Computed values

Si in place of one Al atom in the top plane of the Al(111) surface
functional: rev-vdW-DF2
z(Si) − z(top atoms of clean surface): -0.22 Å
Si off-centering distance: 0.22 Å
Si–Al NN distance: 2.74 Å
net Bader charge of Si: -1.18 e
maximal displacement magnitude among host atoms: 0.04 Å

Si in place of one Ni atom 0.1 Å below the Ni/Si-terminated NiSi(010) surface, axes b < a < c
functional: rev-vdW-DF2
z(Si) − z(top atoms of clean surface): 0.22 Å
Si off-centering distance: 0.34 Å
Si–Ni NN distance: 2.30 Å
distance d(Si–Si) to the nearest Si: 2.41 Å
net Bader charge of Si: 0.19 e
maximal displacement magnitude among host atoms: 0.95 Å

surface-bound atomic silicon on rhodium (100), 1.7 silicon atoms per square nanometre, energetically most favourable site
functional: rev-vdW-DF2
z(Si) − z(top atoms of clean surface): 1.33 Å
Si–Rh NN distance: 2.34 Å
net Bader charge of Si: 0.79 e

substitutional Si at a top-layer Al site of the Al/Ru-terminated RuAl(110) surface
functional: rev-vdW-DF2
z(Si) − z(top atoms of clean surface): -0.14 Å
Si off-centering distance: 0.14 Å
Si–Ru NN distance: 2.47 Å
Si–Al NN distance: 2.92 Å
net Bader charge of Si: 0.44 e
maximal displacement magnitude among host atoms: 0.09 Å

Si in place of one Co atom in the top plane of the ferromagnetic Co(0001) surface
functional: rev-vdW-DF2
z(Si) − z(top atoms of clean surface): 0.06 Å
Si off-centering distance: 0.06 Å
Si–Co NN distance: 2.48 Å
net Bader charge of Si: 0.06 e
change in the slab's magnetic moment: -3.0 μB
maximal displacement magnitude among host atoms: 0.03 Å

single substitutional Si impurity in the surface plane of Ir(111)
functional: rev-vdW-DF2
z(Si) − z(top atoms of clean surface): -0.07 Å
Si off-centering distance: 0.07 Å
Si–Ir NN distance: 2.62 Å
net Bader charge of Si: 0.65 e
maximal displacement magnitude among host atoms: 0.03 Å

single silicon atom substituted into the titanium lattice 2.2 Å beneath the (0001) face
functional: rev-vdW-DF2
remark: magnetic, but relaxed without spin
z(Si) − z(top atoms of clean surface): -2.29 Å
Si off-centering distance: 0.12 Å
Si–Ti NN distance: 2.69 Å
net Bader charge of Si: -1.73 e
maximal displacement magnitude among host atoms: 0.18 Å

one Si atom filling a single Al vacancy 2.1 Å beneath the Al/Co-terminated (110) facet of CoAl
functional: rev-vdW-DF2
z(Si) − z(top atoms of clean surface): -2.15 Å
Si off-centering distance: 0.03 Å
Si–Co NN distance: 2.30 Å
net Bader charge of Si: 0.35 e
maximal displacement magnitude among host atoms: 0.11 Å

Si in place of one Ru atom 2.2 Å below the Ru/Si-terminated CsCl-type RuSi(110) surface
functional: rev-vdW-DF2
remark: metastable, as a structure with a displaced host atom lies lower
z(Si) − z(top atoms of clean surface): -2.00 Å
Si off-centering distance: 0.27 Å
Si–Ru NN distance: 2.42 Å
distance d(Si–Si) to the nearest Si: 2.56 Å
net Bader charge of Si: 0.42 e
maximal displacement magnitude among host atoms: 0.50 Å

single silicon atom substituted into the ruthenium lattice 2.3 Å beneath the (101̄1) face
functional: rev-vdW-DF2
z(Si) − z(top atoms of clean surface): -2.28 Å
Si off-centering distance: 0.02 Å
Si–Ru NN distance: 2.53 Å
net Bader charge of Si: 0.53 e
maximal displacement magnitude among host atoms: 0.04 Å

Si adatom on the mixed Al/Rh-terminated RhAl(110) surface, 1.3 silicon atoms per square nanometre, energetically most favourable site
functional: rev-vdW-DF2
z(Si) − z(top atoms of clean surface): 1.68 Å
Si–Rh NN distance: 2.31 Å
Si–Al NN distance: 2.81 Å
net Bader charge of Si: 0.47 e

Si in place of one Ti atom 1.3 Å below the Al-terminated γ-TiAl(110) surface, indices of the four-atom cell
functional: rev-vdW-DF2
z(Si) − z(top atoms of clean surface): -1.10 Å
Si off-centering distance: 0.21 Å
Si–Ti NN distance: 2.66 Å
Si–Al NN distance: 2.71 Å
net Bader charge of Si: -1.46 e
maximal displacement magnitude among host atoms: 0.18 Å